a W monomer on bare GaAs(110) (including any reaction with the surface) was studied in HSE06+D3(BJ)//r2SCAN+rVV10 (remark: the same calculation in r2SCAN+rVV10 missed its lab check; may include a change of the surface itself; an atom lies within the surface; it reacts with the surface, and a lower structure may well be missing), where its single-atom adsorption strength relative to the gas-phase atom (higher = more strongly bound) equals 4.88 eV.